Simulation summary

r²SCAN gives Ca<sub>6</sub>Au<sub>5</sub>Sb (Immm) a states at the Fermi level of 0.44 per eV per atom.